1. monoclinic BNO4(100) in P21/c: r2SCAN+rVV10 (remark: perhaps lowered by a distortion) surface energy 0.1 J/m²
2. rhombohedral Bi3HfIr4O14(10-11) in R-3m: DFT-r2SCAN surface energy 1.2 J/m²
3. orthorhombic BaSb2Te4(111) in Pnma: DFT-r2SCAN surface energy 0.3 J/m²
4. triclinic NaMn3AlO8(010) in P-1: DFT-r2SCAN surface energy 0.9 J/m²
5. monoclinic Cd6BeNiCr16S32(110) in Cm: DFT-r2SCAN (remark: may be polar) surface energy 1.0 J/m²
6. orthorhombic MnIrSi(101) in Pnma: DFT-r2SCAN surface energy 1.9 J/m²
7. orthorhombic Li2O(100) in Fddd: DFT-r2SCAN (remark: perhaps lowered by a distortion) surface energy 0.1 J/m²
8. monoclinic MnAl2(001) in C2/c: DFT-r2SCAN surface energy 1.2 J/m²